unsupported (110) slab of rutile GeO₂ (space group P42/mnm) containing 4 cation layers, 2×1 supercell (36 Å²), on top and bottom faces alike 1 sets each of 3 O replaced by 2 N; r2SCAN+rVV10 (remark: not checked against measurements); surface formation energy (mean of both faces, relative to the crystal and free NH3 and H2O at 0 K) 2.96 J/m^2; ΔEf with respect to the bulk rutile (P42/mnm) phase and free NH₃ and H₂O at 0 K 825.5 meV per cation; ΔE per 3 O → 2 N substitution (vs. bare film, NH₃ in, H₂O out, negative if favorable) 3.424 eV; absolute difference in E_vac between the top and bottom surfaces 0.01 eV; ionisation energy change ΔIE from the bare film (bulk band-edge reference, two-face average) -0.37 eV
isolated slab with 8 metal-atom layers built from bulk non-polar Pbcn Hf₀.₅Zr₀.₅O₂ in the (101) orientation, cations ordered in alternating Hf and Zr planes, 2 H₂O added to each face of the 41 Å² surface cell, Miller indices for a 4.9 × 5.7 × 5.2 Å cell; r2SCAN on r2SCAN+rVV10 geometries (remark: the same calculation in r2SCAN+rVV10 missed its lab check; it may have no barrier to the lower form; only metastable); surface formation energy (mean of both faces, relative to the crystal and free H2O at 0 K) 0.28 J/m^2
unsupported (010) thin film of polar orthorhombic HfO₂ (space group Pmn21) with a thickness of 6 metal-atom layers, H₂O adsorbed on both surfaces at 2 per 26 Å² each, indexed to lattice parameters 3.4, 5.1 and 3.8 Å; PBEsol on r2SCAN+rVV10 geometries (remark: the same calculation in r2SCAN+rVV10 missed its lab check); surface formation energy (mean of both faces, relative to the crystal and free H2O at 0 K) -0.08 J/m^2; total-energy change on adsorption per H₂O added to the pristine slab (negative if stabilizing) -0.866 eV
Ni in #225, (132) slab, vicinal to (111), no surface reconstruction; r2SCAN+rVV10 on rescaled PBEsol geometries (remark: not checked against measurements); surface formation energy 2.89 J/m^2 [experiment: Ni (Fm-3m): mean surface energy 1.81 J/m² (solid at melting point)]
6-cation-layer (011̄1) free-standing slab of La₂O₃ in the hexagonal P-3m1 phase, 1 × (3 O → 2 N) per face per 55 Å² cell, 2×1 surface cell, indices w.r.t. the 3.9 × 3.9 × 6.1 Å cell; r2SCAN+rVV10 (remark: not checked against measurements); surface formation energy (mean of both faces, relative to the crystal and free NH3 and H2O at 0 K) 3.06 J/m^2; energy relative to the bulk hexagonal (P-3m1) phase and free NH3 and H2O at 0 K 871.7 meV per cation; ΔE per 3 O → 2 N substitution (vs. bare film, NH₃ in, H₂O out, negative if favorable) 7.276 eV; absolute difference in E_vac between the top and bottom surfaces 0.00 eV; ionisation energy change ΔIE from the bare film (bulk band-edge reference, two-face average) -0.79 eV
unsupported (110) slab of rutile TiO₂ (space group P42/mnm) containing 4 cation layers, 2×1 cell, on both faces each of 1 O replaced by 2 Cl, 38 Å² cell; HSE06 on r2SCAN+rVV10 geometries (remark: not checked against measurements); surface formation energy (mean of both faces, relative to the crystal and free HCl and H2O at 0 K) 0.25 J/m^2; E_sub per substitution of 2 Cl for one O on the pristine slab, using HCl and producing H₂O (negative when energetically favoured) -0.534 eV; absolute difference in E_vac between the top and bottom surfaces 0.00 eV; ionisation energy change ΔIE from the bare film (bulk band-edge reference, two-face average) 0.65 eV